First-principles data

GGA-PBEsol gives LaYSn$_{2}$ (Amm2) a resistivity at 300 K of 45 μΩ cm.